Task: estimate the DFT (r2SCAN) result for the Ge dangling bond backed by Ge_2O, with added SH, in the interface region of HfO₂ on a Ge(001) substrate (distance from interface 2 0.3 Å, within Ge, underside (001) face adjoining HfO₂) (remark: one site in one model; this method missed its lab check).
Answer: S–H separation at charge state 0 1.355 Å, harmonic S-H bond-stretching frequency, q = 0 2478 cm⁻¹, anharmonic ν̃(S–H) stretch, charge state 0 2307 cm⁻¹, harmonic S–D stretching frequency, charge state 0 1780 cm⁻¹ and anharmonic S-D stretch wavenumber at charge state 0 1693 cm⁻¹

Q: What does DFT (r2SCAN) give for a Si dangling bond (backed by two Si and one Ge) with added SH near the interface of HfO2/SiO2 on Si0.75Ge0.25(001) strained to Si (depth 0.5 Å in Si₀.₇₅Ge₀.₂₅ from interface 1, upper Si₀.₇₅Ge₀.₂₅(001)/SiO₂ interface) (remark: one site in one model; its depth differs with its charge; this method missed its lab check)?
A: The S–H separation at charge state 0 is 1.342 Å, the harmonic S-H bond-stretching frequency, q = 0 is 2692 cm⁻¹, the anharmonic ν̃(S–H) stretch, charge state 0 is 2599 cm⁻¹, the harmonic S–D stretching frequency, charge state 0 is 1933 cm⁻¹ and the anharmonic S-D stretch wavenumber at charge state 0 is 1885 cm⁻¹.

Task: estimate the DFT (r2SCAN) result for a near-interface Ga dangling bond (3 × N back bonds) with SH added, Si₃N₄ on polar GaN faces (in the GaN, 0.6 Å away from interface 1 with Si₃N₄, gallium face (0001)) (remark: one site in one model; this method missed its lab check).
Answer: S–H separation at charge state 0 1.341 Å, harmonic S-H bond-stretching frequency, q = 0 2601 cm⁻¹, anharmonic ν̃(S–H) stretch, charge state 0 2460 cm⁻¹, harmonic S–D stretching frequency, charge state 0 1868 cm⁻¹ and anharmonic S-D stretch wavenumber at charge state 0 1796 cm⁻¹